First-principles data

Formula; Symmetry; Method; Result
copper tungsten selenide; P-42m; r²SCAN+rVV10; "mean Bader basin volume (Cu) 14.2 Å³; mean Bader basin volume (W) 15.8 Å³; mean Bader basin volume (Se) 30.8 Å³"
Co2PtTe6; P-31m; r²SCAN+rVV10; "mean Bader basin volume (Co) 12.2 Å³; mean Bader basin volume (Pt) 20.9 Å³; mean Bader basin volume (Te) 27.4 Å³"
CsP2S7Y; P21/c; r²SCAN+rVV10; "mean Bader basin volume (Cs) 37.4 Å³; mean Bader basin volume (Y) 14.7 Å³; mean Bader basin volume (P) 10.0 Å³; mean Bader basin volume (S) 29.7 Å³"
NSbTi3; Cmcm; r2SCAN; "mean Bader basin volume (Ti) 11.3 Å³; mean Bader basin volume (Sb) 28.3 Å³; mean Bader basin volume (N) 12.1 Å³"
Bi3LiS5; C2/m; r2SCAN; "mean Bader basin volume (Li) 4.0 Å³; mean Bader basin volume (Bi) 22.6 Å³; mean Bader basin volume (S) 29.6 Å³"
Ca5Sr; Cmmm; r2SCAN; "mean Bader basin volume (Sr) 32.3 Å³; mean Bader basin volume (Ca) 47.9 Å³"
Cs3F2Pa2Se5; I4/mmm; r²SCAN+rVV10; "mean Bader basin volume (Cs) 39.5 Å³; mean Bader basin volume (Pa) 20.0 Å³; mean Bader basin volume (Se) 38.3 Å³; mean Bader basin volume (F) 19.1 Å³"
Al7Au3Er; R-3c; r2SCAN; "mean Bader basin volume (Er) 16.3 Å³; mean Bader basin volume (Au) 36.1 Å³; mean Bader basin volume (Al) 10.0 Å³"
KEuP3O9; P-6c2; r2SCAN; "mean Bader basin volume (K) 21.0 Å³; mean Bader basin volume (Eu) 19.6 Å³; mean Bader basin volume (P) 3.0 Å³; mean Bader basin volume (O) 18.3 Å³"
As3Ca2GePt4; P-4m2; r2SCAN; "mean Bader basin volume (Ca) 13.8 Å³; mean Bader basin volume (Pt) 23.0 Å³; mean Bader basin volume (Ge) 16.4 Å³; mean Bader basin volume (As) 18.3 Å³"
CuGe2La2Pd; P-6m2; r2SCAN; "mean Bader basin volume (La) 22.6 Å³; mean Bader basin volume (Pd) 22.9 Å³; mean Bader basin volume (Cu) 18.5 Å³; mean Bader basin volume (Ge) 24.8 Å³"
BaF12Na4Pd3; Im-3; r2SCAN; "mean Bader basin volume (Na) 7.4 Å³; mean Bader basin volume (Ba) 23.0 Å³; mean Bader basin volume (Pd) 17.7 Å³; mean Bader basin volume (F) 13.9 Å³"
KNaCmTaO5; P4/nmm; r2SCAN; "mean Bader basin volume (K) 20.0 Å³; mean Bader basin volume (Na) 8.1 Å³; mean Bader basin volume (Cm) 16.9 Å³; mean Bader basin volume (Ta) 10.5 Å³; mean Bader basin volume (O) 15.9 Å³"
HLiO7SrTa2; Ama2; r2SCAN; "mean Bader basin volume (Li) 3.2 Å³; mean Bader basin volume (Sr) 15.3 Å³; mean Bader basin volume (Ta) 9.2 Å³; mean Bader basin volume (O) 15.0 Å³; mean Bader basin volume (H) 2.5 Å³"
Sn6Ta6Y; P6/mmm; r2SCAN; "mean Bader basin volume (Y) 16.4 Å³; mean Bader basin volume (Ta) 18.1 Å³; mean Bader basin volume (Sn) 24.9 Å³"
CaFeRhGe2; I-4m2; r2SCAN; "mean Bader basin volume (Ca) 13.3 Å³; mean Bader basin volume (Fe) 13.6 Å³; mean Bader basin volume (Rh) 20.3 Å³; mean Bader basin volume (Ge) 20.1 Å³"
Ag2CuPd; P4/mmm; r2SCAN; "mean Bader basin volume (Pd) 16.9 Å³; mean Bader basin volume (Cu) 12.5 Å³; mean Bader basin volume (Ag) 15.8 Å³"
Au5Pd6Te; Immm; r2SCAN; "mean Bader basin volume (Pd) 15.4 Å³; mean Bader basin volume (Au) 18.0 Å³; mean Bader basin volume (Te) 17.5 Å³"
Ca2F8GaNa; Cmmm; r2SCAN; "mean Bader basin volume (Na) 8.7 Å³; mean Bader basin volume (Ca) 11.9 Å³; mean Bader basin volume (Ga) 6.5 Å³; mean Bader basin volume (F) 16.3 Å³"
CrPd6Te; P4/mmm; r2SCAN; "mean Bader basin volume (Cr) 10.9 Å³; mean Bader basin volume (Pd) 16.0 Å³; mean Bader basin volume (Te) 18.8 Å³"
GaI4La; C2/m; r²SCAN+rVV10; "mean Bader basin volume (La) 23.3 Å³; mean Bader basin volume (Ga) 24.3 Å³; mean Bader basin volume (I) 51.6 Å³"
C3N4OTi8; R-3m; r2SCAN; "mean Bader basin volume (Ti) 7.8 Å³; mean Bader basin volume (C) 12.3 Å³; mean Bader basin volume (O) 10.8 Å³; mean Bader basin volume (N) 11.5 Å³"
Au2PrSi2; I4/mmm; r2SCAN; "mean Bader basin volume (Pr) 20.1 Å³; mean Bader basin volume (Au) 21.9 Å³; mean Bader basin volume (Si) 16.1 Å³"
Sr2AlTiS5; Cmc21; r2SCAN; "mean Bader basin volume (Sr) 18.3 Å³; mean Bader basin volume (Al) 5.1 Å³; mean Bader basin volume (Ti) 10.4 Å³; mean Bader basin volume (S) 29.7 Å³"